Within DFT (r2SCAN), an O atom (bonded to 1 In, 1 Ga and 1 Zn; to 2 In and 1 Ga without the defect; 2.49 Å from the defect) at interstitial H (charge -1; as H on metal; nearest metals In at 1.8 Å, In at 1.8 Å, Ga at 2.7 Å, Ga at 3.1 Å and In at 3.2 Å) in amorphous InGaZnO4 (remark: not checked against measurements; a learned potential made the glass; usually not the lowest form at this charge; without the cell's charged background, about 0.2 eV higher per unit of positive charge; with the core hole its sign may differ) is found to have an O 1s binding energy shift in the initial-state approximation, relative to the O mean in the pristine film of -0.56 eV and an O 1s binding energy shift without final-state effects, relative to the same atom in the absence of the defect of -0.08 eV.

An O atom (bonded to 2 In, 1 Ga and 1 Zn; 2.81 Å from the defect) at an O vacancy (charge 0; the missing O was bonded to 3 Ga; nearest metals Ga at 1.5 Å, Ga at 1.7 Å, Ga at 2.6 Å, Ga at 3.4 Å and Zn at 3.4 Å) in amorphous In-Ga-Zn oxide (In:Ga:Zn = 1:2:1) was studied in DFT (r2SCAN) (remark: not checked against measurements; a learned potential made the glass; with the core hole its sign may differ), where its O 1s binding energy shift in the initial-state approximation, relative to the O mean in the pristine film equals 0.42 eV and its O 1s binding energy shift without final-state effects, relative to the same atom in the absence of the defect equals 0.01 eV.

An O atom (bonded to 1 In, 1 Ga and 1 Zn; 3.82 Å from the defect) at an O vacancy (charge +2; the missing O was bonded to 3 In and 1 Ga; nearest metals Ga at 2.2 Å, In at 2.3 Å, In at 2.4 Å, In at 2.5 Å and Zn at 3.2 Å) in amorphous In-Ga-Zn oxide (In:Ga:Zn = 3:1:2) was studied in DFT (r2SCAN) (remark: not checked against measurements; a learned potential made the glass; without the cell's charged background, about 0.2 eV higher per unit of positive charge; with the core hole its sign may differ), where its O 1s binding energy shift in the initial-state approximation, relative to the O mean in the pristine film equals 0.27 eV and its O 1s binding energy shift without final-state effects, relative to the same atom in the absence of the defect equals 0.06 eV.

An O atom (bonded to 2 In and 2 Zn; 3.80 Å from the defect) at an O vacancy (charge +2; the missing O was bonded to 2 In, 1 Ga and 1 Zn; nearest metals Ga at 1.7 Å, Zn at 2.1 Å, In at 2.4 Å, In at 2.5 Å and In at 3.5 Å) in amorphous In-Ga-Zn oxide (In:Ga:Zn = 2:3:1) was studied in DFT (r2SCAN) (remark: not checked against measurements; a learned potential made the glass; includes a lasting rearrangement of the glass; without the cell's charged background, about 0.2 eV higher per unit of positive charge; with the core hole its sign may differ), where its O 1s binding energy shift in the initial-state approximation, relative to the O mean in the pristine film equals 0.32 eV and its O 1s binding energy shift without final-state effects, relative to the same atom in the absence of the defect equals -0.01 eV.

Within DFT (r2SCAN), an O atom (bonded to 2 Ga and 1 Zn; to 3 Ga without the defect; 2.84 Å from the defect) at an O vacancy holding one H (charge -1; as H on metal; the missing O was bonded to 2 Ga and 2 Zn; nearest metals Ga at 1.8 Å, Zn at 2.6 Å, Zn at 2.8 Å, Zn at 3.3 Å and Zn at 3.4 Å) in amorphous Ga-Zn mixed oxide with a molar Ga-to-Zn ratio of 1:2 (remark: not checked against measurements; a learned potential made the glass; metals trap two of the electrons, and in HSE06 such forms are almost never as stable as charge +1; includes a lasting rearrangement of the glass; without the cell's charged background, about 0.2 eV higher per unit of positive charge; with the core hole its sign may differ) is found to have an O 1s binding energy shift in the initial-state approximation, relative to the O mean in the pristine film of 0.16 eV and an O 1s binding energy shift without final-state effects, relative to the same atom in the absence of the defect of -0.23 eV.

An O atom (bonded to 3 In; 2.77 Å from the defect) at an O vacancy holding one H (charge +1; as H on metal; the missing O was bonded to 2 In, 1 Ga and 1 Zn; nearest metals Ga at 1.9 Å, In at 2.4 Å, In at 2.5 Å, Zn at 2.6 Å and In at 3.4 Å) in non-crystalline In–Ga–Zn oxide with [In]:[Ga]:[Zn] = 3:1:1 was studied in DFT (r2SCAN) (remark: not checked against measurements; a learned potential made the glass; without the cell's charged background, about 0.2 eV higher per unit of positive charge; with the core hole its sign may differ), where its O 1s binding energy shift in the initial-state approximation, relative to the O mean in the pristine film equals -0.09 eV and its O 1s binding energy shift without final-state effects, relative to the same atom in the absence of the defect equals 0.15 eV.

An O atom (bonded to 3 Zn; 2.90 Å from the defect) at interstitial H (charge -1; as a hydroxyl; nearest metals Ga at 2.4 Å, Zn at 2.4 Å, Zn at 2.6 Å, Zn at 2.7 Å and Zn at 2.9 Å) in amorphous In-Ga-Zn oxide (In:Ga:Zn = 2:1:2) was studied in DFT (r2SCAN) (remark: not checked against measurements; a learned potential made the glass; metals trap two of the electrons, and in HSE06 such forms are almost never as stable as charge +1; includes a lasting rearrangement of the glass; without the cell's charged background, about 0.2 eV higher per unit of positive charge; with the core hole its sign may differ), where its O 1s binding energy shift in the initial-state approximation, relative to the O mean in the pristine film equals -0.61 eV and its O 1s binding energy shift without final-state effects, relative to the same atom in the absence of the defect equals -0.09 eV.

Within DFT (r2SCAN), an O atom (bonded to 3 In and 1 Ga; 3.86 Å from the defect) (the lower in shift of 2 such) at interstitial H (charge -1; as a hydroxyl; nearest metals Ga at 2.3 Å, In at 2.6 Å, Ga at 2.7 Å, In at 3.0 Å and Ga at 3.5 Å) in amorphous In-Ga mixed oxide with a molar In-to-Ga ratio of 2:1 (remark: not checked against measurements; a learned potential made the glass; it may ionize in a larger cell; metals trap two of the electrons, and in HSE06 such forms are almost never as stable as charge +1; includes a lasting rearrangement of the glass; without the cell's charged background, about 0.2 eV higher per unit of positive charge; with the core hole its sign may differ) is found to have an O 1s binding energy shift in the initial-state approximation, relative to the O mean in the pristine film of -0.01 eV and an O 1s binding energy shift without final-state effects, relative to the same atom in the absence of the defect of 0.08 eV.